| crystal | system | method | remark | mean initial-state O 1s binding-energy shift (relative to the same atoms without the defect) [eV] |
|---|---|---|---|---|
| low-density a-InGaZnO4 (ρ = 5.53 g/cm³) | 10 O atoms (those within 4 Å of the defect) at an O vacancy (charge 0; the missing O was bonded to 2 In and 1 Ga; nearest metals In at 1.9 Å, In at 2.0 Å, Ga at 2.9 Å, Zn at 3.9 Å and Zn at 4.0 Å) | DFT-r2SCAN | not checked against measurements; a learned potential made the glass | -0.14 |